Relaxed structures from a DFT study of Ti on Ag's site at the 1/2⟨110⟩ edge dislocation in Ag (Fm-3m)

They can include metastable forms and reference structures, such as a clean host or a free molecule. Learned potentials proposed many of the starting structures, and made any amorphous part.

The defect in the dipole's cell (Ag743Ti), relaxed in PBEsol with the first 500 atoms held:
744
Lattice="44.7243 0 0 0.0742 28.0606 2.4825 0 0 9.93" pbc="T T T"
Ag 2.851 1.278 0.74
Ag 5.831 1.37 0.713
Ag 8.823 1.406 0.7
Ag 11.834 1.407 0.698
Ag 14.84 1.382 0.706
Ag 21.371 8.113 0.733
Ag 38.652 0.923 0.821
Ag 41.619 1.02 0.801
Ag 44.594 1.149 0.772
Ag 2.205 8.219 0.763
Ag 18.615 8.267 0.823
Ag 4.942 8.344 0.886
Ag 15.89 8.344 0.969
Ag 7.666 8.354 1.034
Ag 10.408 8.318 1.119
Ag 13.159 8.323 1.093
Ag 7.291 3.689 1.427
Ag 10.323 3.689 1.405
Ag 13.361 3.683 1.412
Ag 16.388 3.652 1.448
Ag 1.283 3.509 1.516
Ag 19.396 3.549 1.497
Ag 4.277 3.631 1.471
Ag 28.517 10.221 1.529
Ag 31.339 10.193 1.513
Ag 34.165 10.188 1.512
Ag 36.99 10.206 1.524
Ag 39.812 10.262 1.542
Ag 34.188 3.17 1.587
Ag 37.128 3.201 1.586
Ag 40.073 3.27 1.574
Ag 43.03 3.377 1.551
Ag 25.702 10.288 1.553
Ag 22.903 10.407 1.585
Ag 42.62 10.367 1.566
Ag 0.684 10.513 1.605
Ag 20.121 10.562 1.635
Ag 39.712 17.345 1.584
Ag 3.462 10.659 1.667
Ag 6.243 10.733 1.748
Ag 17.342 10.686 1.708
Ag 42.49 17.479 1.653
Ag 0.55 17.631 1.697
Ag 3.353 17.748 1.724
Ag 6.171 17.817 1.743
Ag 14.646 17.824 1.748
Ag 9.02 10.729 1.817
Ag 11.79 10.718 1.832
Ag 14.562 10.723 1.789
Ag 8.997 17.844 1.758
Ag 11.822 17.844 1.761
Ag 8.808 5.973 2.09
Ag 11.844 5.965 2.076
Ag 14.892 5.957 2.115
Ag 17.975 5.896 2.209
Ag 5.738 5.956 2.161
Ag 41.464 5.625 2.344
Ag 23.972 5.651 2.331
Ag 44.409 5.737 2.311
Ag 21.005 5.773 2.288
Ag 2.676 5.865 2.253
Ag 38.246 19.675 2.345
Ag 29.819 5.511 2.363
Ag 32.726 5.492 2.366
Ag 35.631 5.503 2.367
Ag 38.542 5.545 2.361
Ag 26.904 5.562 2.354
Ag 35.565 12.558 2.35
Ag 38.371 12.588 2.378
Ag 41.173 12.672 2.41
Ag 43.964 12.809 2.443
Ag 7.437 27.154 2.445
Ag 10.408 27.176 2.444
Ag 13.383 27.163 2.445
Ag 2.026 12.96 2.481
Ag 18.78 12.996 2.5
Ag 4.818 13.067 2.527
Ag 40.976 19.775 2.482
Ag 40.269 26.726 2.541
Ag 43.249 26.849 2.509
Ag 1.503 26.981 2.479
Ag 4.472 27.089 2.455
Ag 7.614 13.105 2.576
Ag 10.404 13.104 2.605
Ag 13.193 13.098 2.594
Ag 15.985 13.076 2.55
Ag 43.745 19.926 2.555
Ag 1.839 20.052 2.575
Ag 4.688 20.14 2.578
Ag 7.549 20.188 2.581
Ag 10.413 20.203 2.584
Ag 13.275 20.193 2.583
Ag 37.287 26.649 2.564
Ag 1.36 1.215 3.238
Ag 4.34 1.331 3.207
Ag 7.325 1.394 3.187
Ag 10.328 1.41 3.181
Ag 13.339 1.399 3.183
Ag 16.335 1.353 3.197
Ag 31.307 7.837 3.17
Ag 34.17 7.833 3.171
Ag 25.595 7.933 3.179
Ag 28.447 7.867 3.174
Ag 37.033 7.854 3.174
Ag 39.893 7.911 3.177
Ag 22.768 8.042 3.195
Ag 42.737 8.008 3.181
Ag 0.821 8.142 3.21
Ag 36.953 14.933 3.188
Ag 39.749 14.986 3.238
Ag 37.169 0.891 3.308
Ag 40.134 0.966 3.295
Ag 43.105 1.082 3.269
Ag 19.987 8.192 3.252
Ag 3.578 8.291 3.299
Ag 42.539 15.107 3.282
Ag 0.601 15.26 3.319
Ag 17.251 8.322 3.375
Ag 6.304 8.363 3.445
Ag 3.395 15.386 3.351
Ag 6.198 15.457 3.383
Ag 9.004 15.478 3.409
Ag 11.808 15.476 3.415
Ag 14.612 15.46 3.395
Ag 0.195 22.325 3.434
Ag 3.134 22.431 3.405
Ag 6.052 22.502 3.391
Ag 8.961 22.537 3.387
Ag 11.866 22.54 3.388
Ag 14.774 22.515 3.392
Ag 14.527 8.338 3.522
Ag 41.941 22.197 3.485
Ag 9.034 8.334 3.572
Ag 11.785 8.315 3.603
Ag 38.895 22.092 3.571
Ag 5.781 3.67 3.93
Ag 8.806 3.692 3.894
Ag 11.843 3.686 3.887
Ag 14.876 3.675 3.91
Ag 41.549 3.32 4.047
Ag 44.516 3.442 4.017
Ag 2.778 3.575 3.977
Ag 17.894 3.609 3.955
Ag 27.108 10.249 4.022
Ag 29.928 10.204 4.002
Ag 32.752 10.188 3.993
Ag 35.578 10.193 3.999
Ag 38.402 10.228 4.015
Ag 24.3 10.341 4.05
Ag 41.218 10.309 4.035
Ag 38.321 17.31 4.025
Ag 35.658 3.181 4.069
Ag 38.599 3.23 4.064
Ag 44.016 10.436 4.065
Ag 21.511 10.482 4.09
Ag 2.073 10.59 4.115
Ag 41.101 17.405 4.104
Ag 18.733 10.634 4.151
Ag 4.852 10.708 4.189
Ag 15.952 10.715 4.233
Ag 43.88 17.557 4.16
Ag 1.949 17.695 4.195
Ag 4.76 17.789 4.216
Ag 7.584 17.835 4.234
Ag 10.41 17.846 4.244
Ag 13.234 17.837 4.239
Ag 43.327 24.556 4.23
Ag 1.575 24.684 4.197
Ag 4.529 24.784 4.176
Ag 7.472 24.844 4.168
Ag 10.412 24.866 4.168
Ag 13.353 24.854 4.169
Ag 7.633 10.738 4.27
Ag 10.406 10.721 4.314
Ag 13.175 10.72 4.3
Ag 40.337 24.427 4.273
Ag 16.433 5.937 4.64
Ag 7.278 5.972 4.6
Ag 10.327 5.968 4.559
Ag 13.363 5.963 4.571
Ag 19.499 5.839 4.736
Ag 4.199 5.92 4.693
Ag 28.363 5.532 4.842
Ag 31.273 5.498 4.847
Ag 34.178 5.494 4.849
Ag 37.086 5.52 4.848
Ag 25.441 5.602 4.827
Ag 40.001 5.581 4.837
Ag 22.495 5.708 4.795
Ag 42.932 5.678 4.812
Ag 1.173 5.801 4.769
Ag 34.163 12.555 4.823
Ag 36.968 12.568 4.845
Ag 39.773 12.623 4.877
Ag 42.57 12.736 4.909
Ag 0.633 12.886 4.944
Ag 39.609 19.711 4.902
Ag 2.988 27.04 4.948
Ag 5.954 27.127 4.931
Ag 14.869 27.143 4.93
Ag 8.922 27.17 4.926
Ag 11.896 27.174 4.927
Ag 3.421 13.022 4.986
Ag 17.383 13.045 5.007
Ag 6.216 13.094 5.035
Ag 42.354 19.851 5.01
Ag 38.779 26.68 5.037
Ag 41.759 26.784 5.008
Ag 44.739 26.916 4.976
Ag 9.01 13.107 5.078
Ag 11.798 13.101 5.087
Ag 14.588 13.092 5.058
Ag 0.425 19.994 5.052
Ag 3.261 20.101 5.06
Ag 6.118 20.168 5.062
Ag 8.981 20.199 5.065
Ag 11.844 20.201 5.067
Ag 14.705 20.178 5.064
Ag 44.594 1.149 5.736
Ag 2.851 1.278 5.705
Ag 5.831 1.37 5.678
Ag 8.823 1.406 5.665
Ag 11.834 1.407 5.663
Ag 14.84 1.382 5.671
Ag 29.877 7.848 5.654
Ag 32.739 7.832 5.652
Ag 35.602 7.84 5.655
Ag 27.019 7.895 5.659
Ag 38.464 7.878 5.658
Ag 24.177 7.982 5.667
Ag 41.318 7.954 5.66
Ag 21.371 8.113 5.698
Ag 44.147 8.07 5.673
Ag 2.206 8.219 5.728
Ag 38.352 14.95 5.695
Ag 41.145 15.039 5.744
Ag 38.651 0.923 5.786
Ag 41.619 1.02 5.766
Ag 18.615 8.267 5.788
Ag 43.932 15.184 5.784
Ag 1.997 15.329 5.818
Ag 4.796 15.429 5.849
Ag 4.942 8.344 5.851
Ag 15.89 8.344 5.934
Ag 16.013 15.44 5.86
Ag 7.601 15.472 5.88
Ag 10.407 15.479 5.898
Ag 13.21 15.471 5.89
Ag 43.437 22.262 5.939
Ag 1.668 22.382 5.9
Ag 4.594 22.471 5.879
Ag 7.507 22.523 5.871
Ag 10.414 22.542 5.87
Ag 13.32 22.531 5.872
Ag 7.666 8.354 5.999
Ag 40.428 22.137 6.005
Ag 10.408 8.318 6.084
Ag 13.159 8.323 6.058
Ag 4.277 3.631 6.436
Ag 7.291 3.689 6.392
Ag 10.324 3.689 6.37
Ag 13.361 3.683 6.378
Ag 16.388 3.652 6.413
Ag 40.073 3.27 6.54
Ag 43.03 3.377 6.516
Ag 1.283 3.509 6.481
Ag 19.396 3.549 6.462
Ag 28.517 10.221 6.494
Ag 31.34 10.193 6.478
Ag 34.165 10.188 6.477
Ag 36.99 10.206 6.489
Ag 25.702 10.289 6.518
Ag 39.812 10.262 6.507
Ag 42.62 10.367 6.531
Ag 39.712 17.345 6.549
Ag 34.188 3.17 6.552
Ag 37.128 3.201 6.55
Ag 22.903 10.407 6.55
Ag 0.684 10.512 6.57
Ag 20.121 10.562 6.6
Ag 3.462 10.659 6.632
Ag 42.49 17.479 6.618
Ag 8.942 24.859 6.65
Ag 6.243 10.733 6.713
Ag 17.343 10.687 6.673
Ag 0.55 17.631 6.662
Ag 3.353 17.748 6.689
Ag 6.171 17.817 6.708
Ag 8.997 17.844 6.723
Ag 11.822 17.844 6.725
Ag 14.646 17.824 6.713
Ag 41.834 24.489 6.733
Ag 0.092 24.622 6.695
Ag 3.054 24.738 6.667
Ag 6.001 24.819 6.653
Ag 14.825 24.834 6.654
Ag 11.883 24.864 6.651
Ag 9.02 10.73 6.781
Ag 11.79 10.718 6.797
Ag 14.563 10.723 6.754
Ag 38.835 24.379 6.779
Ag 11.843 5.965 7.041
Ag 5.738 5.956 7.126
Ag 8.807 5.973 7.055
Ag 14.893 5.957 7.08
Ag 2.676 5.865 7.218
Ag 17.974 5.896 7.174
Ag 29.819 5.511 7.328
Ag 32.726 5.492 7.331
Ag 35.631 5.503 7.332
Ag 38.542 5.546 7.326
Ag 26.904 5.562 7.319
Ag 41.464 5.625 7.309
Ag 23.972 5.651 7.296
Ag 44.409 5.737 7.276
Ag 21.005 5.773 7.252
Ag 35.565 12.558 7.314
Ag 38.371 12.589 7.343
Ag 38.246 19.675 7.31
Ag 41.173 12.673 7.375
Ag 43.964 12.809 7.408
Ag 2.026 12.96 7.446
Ag 40.976 19.775 7.447
Ag 1.503 26.981 7.444
Ag 4.472 27.089 7.42
Ag 7.437 27.154 7.41
Ag 10.408 27.176 7.409
Ag 13.383 27.163 7.411
Ag 18.78 12.996 7.465
Ag 4.818 13.067 7.492
Ag 7.614 13.105 7.541
Ag 15.985 13.076 7.515
Ag 43.745 19.926 7.52
Ag 1.839 20.052 7.54
Ag 4.688 20.14 7.543
Ag 7.549 20.188 7.546
Ag 10.413 20.203 7.549
Ag 13.275 20.193 7.548
Ag 37.287 26.649 7.529
Ag 40.269 26.726 7.506
Ag 43.249 26.849 7.474
Ag 10.404 13.104 7.57
Ag 13.192 13.098 7.559
Ag 10.327 1.41 8.146
Ag 13.339 1.398 8.148
Ag 31.307 7.837 8.135
Ag 34.17 7.833 8.136
Ag 25.595 7.933 8.144
Ag 28.447 7.867 8.139
Ag 37.033 7.854 8.139
Ag 39.893 7.911 8.141
Ag 42.737 8.008 8.146
Ag 43.105 1.082 8.234
Ag 1.36 1.215 8.203
Ag 4.34 1.331 8.172
Ag 7.325 1.394 8.152
Ag 16.335 1.353 8.162
Ag 22.768 8.043 8.16
Ag 0.821 8.142 8.175
Ag 19.987 8.192 8.217
Ag 36.954 14.932 8.153
Ag 39.749 14.986 8.203
Ag 42.539 15.107 8.247
Ag 37.169 0.891 8.273
Ag 40.134 0.966 8.26
Ag 3.578 8.291 8.264
Ag 17.251 8.322 8.34
Ag 0.601 15.26 8.284
Ag 3.395 15.386 8.316
Ag 6.198 15.457 8.348
Ag 6.304 8.363 8.41
Ag 9.004 15.478 8.374
Ag 11.808 15.476 8.38
Ag 14.612 15.46 8.36
Ag 41.941 22.198 8.45
Ag 0.196 22.325 8.399
Ag 3.134 22.43 8.37
Ag 6.052 22.502 8.356
Ag 8.961 22.537 8.352
Ag 11.866 22.54 8.353
Ag 14.774 22.515 8.357
Ag 9.034 8.333 8.537
Ag 14.527 8.338 8.487
Ag 38.895 22.092 8.536
Ag 11.785 8.315 8.568
Ag 2.778 3.575 8.942
Ag 17.894 3.609 8.92
Ag 5.782 3.67 8.895
Ag 8.805 3.692 8.86
Ag 11.843 3.686 8.852
Ag 14.877 3.675 8.874
Ag 35.658 3.181 9.034
Ag 38.599 3.23 9.029
Ag 41.55 3.319 9.012
Ag 44.516 3.442 8.982
Ag 27.108 10.249 8.987
Ag 29.928 10.204 8.967
Ag 32.752 10.188 8.958
Ag 35.578 10.193 8.964
Ag 38.402 10.228 8.98
Ag 24.3 10.341 9.015
Ag 41.218 10.309 9
Ag 44.016 10.436 9.03
Ag 38.321 17.309 8.989
Ag 21.51 10.483 9.055
Ag 2.073 10.59 9.08
Ag 18.732 10.634 9.116
Ag 41.101 17.405 9.068
Ag 43.88 17.557 9.124
Ag 4.529 24.783 9.141
Ag 7.472 24.844 9.133
Ag 10.413 24.866 9.133
Ag 13.353 24.854 9.134
Ag 4.852 10.708 9.154
Ag 7.633 10.737 9.235
Ag 15.952 10.715 9.198
Ag 1.949 17.695 9.159
Ag 4.761 17.789 9.18
Ag 7.584 17.835 9.198
Ag 10.41 17.847 9.208
Ag 13.234 17.837 9.203
Ag 40.337 24.427 9.238
Ag 43.327 24.556 9.195
Ag 1.575 24.684 9.162
Ag 10.405 10.721 9.279
Ag 13.175 10.721 9.265
Ag 10.328 5.968 9.524
Ag 13.363 5.963 9.535
Ag 16.434 5.937 9.606
Ag 7.278 5.973 9.566
Ag 1.173 5.801 9.734
Ag 19.5 5.839 9.701
Ag 4.199 5.92 9.658
Ag 28.363 5.532 9.807
Ag 31.273 5.498 9.812
Ag 34.178 5.494 9.814
Ag 37.086 5.52 9.813
Ag 25.441 5.602 9.792
Ag 40.001 5.581 9.802
Ag 22.495 5.708 9.76
Ag 42.932 5.678 9.777
Ag 34.163 12.555 9.788
Ag 36.968 12.568 9.81
Ag 39.773 12.623 9.842
Ag 42.57 12.736 9.874
Ag 0.633 12.886 9.909
Ag 39.609 19.711 9.866
Ag 44.739 26.916 9.94
Ag 2.988 27.04 9.912
Ag 5.954 27.127 9.895
Ag 14.869 27.143 9.894
Ag 8.921 27.17 9.89
Ag 11.896 27.174 9.892
Ag 3.421 13.022 9.951
Ag 17.383 13.045 9.972
Ag 6.216 13.094 10
Ag 9.01 13.106 10.043
Ag 14.588 13.092 10.023
Ag 42.354 19.851 9.974
Ag 0.425 19.994 10.016
Ag 3.261 20.101 10.024
Ag 6.118 20.168 10.026
Ag 8.981 20.199 10.029
Ag 11.844 20.201 10.031
Ag 14.705 20.178 10.028
Ag 38.779 26.68 10.001
Ag 41.759 26.784 9.972
Ag 11.798 13.101 10.052
Ag 29.877 7.848 10.619
Ag 32.739 7.832 10.617
Ag 35.602 7.84 10.62
Ag 27.019 7.895 10.624
Ag 38.464 7.878 10.623
Ag 24.177 7.982 10.632
Ag 41.318 7.954 10.625
Ag 44.147 8.07 10.638
Ag 38.352 14.95 10.66
Ag 41.145 15.039 10.708
Ag 43.932 15.184 10.748
Ag 1.997 15.329 10.782
Ag 4.796 15.429 10.813
Ag 16.014 15.439 10.824
Ag 7.601 15.472 10.844
Ag 4.595 22.471 10.843
Ag 7.507 22.523 10.835
Ag 10.414 22.542 10.834
Ag 13.32 22.531 10.836
Ag 10.406 15.479 10.862
Ag 13.21 15.471 10.854
Ag 43.437 22.262 10.903
Ag 1.668 22.382 10.864
Ag 40.428 22.137 10.969
Ag 3.054 24.739 11.631
Ag 6.002 24.819 11.617
Ag 14.825 24.834 11.618
Ag 8.943 24.859 11.614
Ag 11.883 24.864 11.615
Ag 38.835 24.379 11.743
Ag 41.834 24.489 11.697
Ag 0.092 24.622 11.659
Ag 17.828 1.31 0.728
Ag 26.768 0.945 0.816
Ag 29.736 0.877 0.827
Ag 32.712 0.857 0.826
Ag 35.686 0.87 0.827
Ag 23.796 1.05 0.795
Ag 20.812 1.187 0.76
Ag 22.385 3.412 1.538
Ag 28.304 3.214 1.582
Ag 31.246 3.173 1.584
Ag 25.353 3.294 1.568
Ag 25.835 17.374 1.589
Ag 23.059 17.521 1.656
Ag 20.271 17.665 1.699
Ag 17.466 17.769 1.727
Ag 32.774 19.719 2.149
Ag 30.03 19.699 2.204
Ag 35.521 19.692 2.202
Ag 32.762 12.555 2.337
Ag 27.311 19.706 2.346
Ag 27.154 12.612 2.386
Ag 29.957 12.569 2.354
Ag 24.357 12.709 2.421
Ag 21.568 12.854 2.459
Ag 24.589 19.824 2.491
Ag 25.291 26.751 2.537
Ag 22.307 26.884 2.504
Ag 19.325 27.015 2.469
Ag 16.354 27.112 2.452
Ag 21.81 19.962 2.555
Ag 18.986 20.08 2.575
Ag 16.135 20.155 2.58
Ag 31.272 26.627 2.572
Ag 34.287 26.624 2.569
Ag 28.272 26.662 2.562
Ag 19.32 1.252 3.227
Ag 31.375 14.932 3.152
Ag 34.162 14.929 3.152
Ag 25.788 15.016 3.245
Ag 28.582 14.951 3.193
Ag 28.252 0.904 3.306
Ag 31.227 0.868 3.31
Ag 34.199 0.858 3.31
Ag 25.283 0.991 3.29
Ag 22.3 1.125 3.262
Ag 23 15.15 3.287
Ag 20.212 15.298 3.325
Ag 17.415 15.406 3.36
Ag 20.626 22.358 3.433
Ag 17.691 22.455 3.404
Ag 23.631 22.238 3.489
Ti 26.63 22.097 3.553
Ag 29.691 22.072 3.639
Ag 32.776 22.067 3.675
Ag 35.817 22.06 3.651
Ag 32.771 17.315 3.919
Ag 35.543 17.301 3.947
Ag 23.873 3.349 4.036
Ag 20.89 3.484 4.004
Ag 27.222 17.337 4.03
Ag 30.002 17.309 3.952
Ag 29.775 3.189 4.066
Ag 32.72 3.169 4.07
Ag 26.83 3.252 4.056
Ag 24.446 17.443 4.109
Ag 21.666 17.596 4.16
Ag 18.87 17.723 4.197
Ag 16.057 17.801 4.22
Ag 22.226 24.592 4.227
Ag 19.253 24.715 4.192
Ag 16.298 24.805 4.174
Ag 31.25 24.343 4.343
Ag 34.295 24.342 4.344
Ag 25.229 24.448 4.271
Ag 28.203 24.352 4.311
Ag 37.328 24.351 4.317
Ag 31.397 19.712 4.647
Ag 34.15 19.711 4.643
Ag 31.36 12.56 4.824
Ag 28.659 19.696 4.751
Ag 36.885 19.674 4.751
Ag 28.555 12.584 4.851
Ag 25.754 12.651 4.886
Ag 22.961 12.778 4.921
Ag 25.947 19.751 4.91
Ag 17.841 27.068 4.942
Ag 20.174 12.929 4.961
Ag 23.196 19.886 5.013
Ag 20.402 20.027 5.049
Ag 26.782 26.704 5.033
Ag 23.794 26.823 5.005
Ag 20.815 26.953 4.968
Ag 17.563 20.123 5.061
Ag 29.772 26.642 5.052
Ag 32.778 26.623 5.053
Ag 35.788 26.63 5.051
Ag 32.767 14.932 5.63
Ag 35.558 14.927 5.648
Ag 20.814 1.186 5.727
Ag 17.828 1.31 5.693
Ag 29.979 14.936 5.652
Ag 27.185 14.974 5.7
Ag 24.393 15.073 5.749
Ag 26.768 0.95 5.779
Ag 29.738 0.883 5.792
Ag 32.71 0.856 5.792
Ag 35.684 0.869 5.792
Ag 23.793 1.056 5.76
Ag 21.606 15.224 5.789
Ag 18.815 15.36 5.825
Ag 22.108 22.298 5.929
Ag 19.157 22.411 5.901
Ag 16.232 22.489 5.879
Ag 25.128 22.171 5.991
Ag 28.156 22.087 6.079
Ag 31.252 22.067 6.141
Ag 37.354 22.067 6.1
Ag 34.291 22.064 6.155
Ag 31.386 17.315 6.41
Ag 34.157 17.309 6.407
Ag 28.304 3.215 6.548
Ag 25.353 3.294 6.534
Ag 22.384 3.415 6.505
Ag 28.613 17.31 6.469
Ag 36.931 17.296 6.465
Ag 31.248 3.176 6.55
Ag 25.832 17.367 6.558
Ag 23.058 17.517 6.62
Ag 20.272 17.666 6.663
Ag 17.465 17.769 6.691
Ag 23.718 24.521 6.728
Ag 20.735 24.658 6.692
Ag 17.773 24.766 6.664
Ag 29.732 24.348 6.814
Ag 32.771 24.343 6.829
Ag 35.813 24.342 6.816
Ag 26.715 24.408 6.779
Ag 32.774 19.719 7.111
Ag 30.029 19.699 7.172
Ag 35.521 19.691 7.168
Ag 27.154 12.611 7.35
Ag 29.958 12.568 7.318
Ag 32.761 12.557 7.303
Ag 27.305 19.696 7.315
Ag 24.357 12.707 7.386
Ag 21.568 12.853 7.424
Ag 24.576 19.814 7.45
Ag 19.326 27.016 7.437
Ag 16.354 27.111 7.416
Ag 21.805 19.962 7.519
Ag 18.984 20.08 7.54
Ag 16.134 20.155 7.545
Ag 31.271 26.627 7.534
Ag 34.284 26.622 7.537
Ag 28.274 26.666 7.529
Ag 25.288 26.756 7.504
Ag 22.306 26.885 7.467
Ag 31.373 14.936 8.118
Ag 34.162 14.929 8.116
Ag 22.304 1.119 8.227
Ag 19.32 1.252 8.191
Ag 28.582 14.946 8.158
Ag 25.788 15.008 8.212
Ag 28.251 0.904 8.271
Ag 31.224 0.865 8.275
Ag 34.199 0.858 8.274
Ag 25.283 0.991 8.255
Ag 23 15.147 8.253
Ag 20.212 15.299 8.29
Ag 17.415 15.407 8.324
Ag 23.599 22.232 8.448
Ag 20.633 22.359 8.398
Ag 17.693 22.455 8.37
Ag 26.647 22.115 8.529
Ag 29.734 22.07 8.611
Ag 32.769 22.068 8.64
Ag 35.817 22.061 8.617
Ag 30.001 17.312 8.916
Ag 32.773 17.315 8.883
Ag 35.543 17.3 8.913
Ag 26.83 3.25 9.024
Ag 29.775 3.188 9.032
Ag 32.719 3.168 9.034
Ag 23.873 3.348 9.003
Ag 20.892 3.482 8.967
Ag 27.224 17.333 8.993
Ag 24.445 17.441 9.072
Ag 21.666 17.595 9.127
Ag 16.298 24.805 9.14
Ag 18.871 17.724 9.16
Ag 16.057 17.801 9.186
Ag 25.218 24.456 9.237
Ag 22.228 24.59 9.191
Ag 19.252 24.716 9.158
Ag 31.252 24.346 9.308
Ag 34.295 24.342 9.309
Ag 28.222 24.366 9.284
Ag 37.327 24.351 9.282
Ag 31.4 19.715 9.611
Ag 34.15 19.711 9.608
Ag 28.665 19.691 9.719
Ag 36.886 19.674 9.715
Ag 28.555 12.582 9.817
Ag 31.361 12.558 9.788
Ag 25.754 12.648 9.853
Ag 22.962 12.777 9.887
Ag 20.174 12.93 9.925
Ag 25.942 19.735 9.87
Ag 20.816 26.951 9.934
Ag 17.839 27.069 9.907
Ag 23.198 19.887 9.977
Ag 20.4 20.026 10.017
Ag 17.562 20.122 10.026
Ag 29.77 26.642 10.017
Ag 32.777 26.622 10.019
Ag 35.789 26.63 10.016
Ag 26.781 26.706 9.994
Ag 23.798 26.817 9.969
Ag 29.982 14.931 10.615
Ag 32.769 14.932 10.595
Ag 35.558 14.927 10.613
Ag 27.184 14.973 10.665
Ag 24.392 15.076 10.714
Ag 21.606 15.224 10.754
Ag 18.815 15.36 10.789
Ag 16.233 22.489 10.844
Ag 22.114 22.296 10.911
Ag 19.16 22.411 10.862
Ag 25.141 22.169 10.973
Ag 28.169 22.084 11.064
Ag 31.257 22.068 11.125
Ag 34.293 22.064 11.116
Ag 37.353 22.067 11.065
Ag 28.617 17.303 11.431
Ag 31.387 17.315 11.375
Ag 34.158 17.309 11.373
Ag 36.932 17.296 11.43
Ag 17.774 24.765 11.63
Ag 23.72 24.521 11.694
Ag 20.74 24.655 11.655
Ag 29.737 24.349 11.778
Ag 32.772 24.344 11.795
Ag 35.813 24.342 11.781
Ag 26.719 24.393 11.758
